{"compound": "ordered Hf₀.₂₅Zr₀.₇₅CoPtIn", "space_group": "P-43m", "method": "DFT (PBEsol)", "remark": "without LO-TO splitting", "highest optical phonon frequency at Γ [cm-1]": 206}
{"compound": "FeCu₂Au", "space_group": "R-3m", "system": "fixed FePd₂Au cell", "method": "vdW-DF-cx", "N(E) within ~0.2 eV of EF [states/eV per atom]": 0.647, "mean carrier speed at the Fermi energy [10⁵ m/s]": 4.488, "spin polarization near EF [%]": -51.85, "highest spin moment of any atom [μ_B]": 2.828}
{"compound": "Fe3Co4Pd", "space_group": "Pm", "method": "DFT (PBEsol)", "magnetization M [μB/atom]": 1.87}
{"compound": "Li₂PbMnCl₆", "space_group": "P-1", "system": "parallel spins", "method": "PBEsol+U", "magnetization M [μB/atom]": 0.50}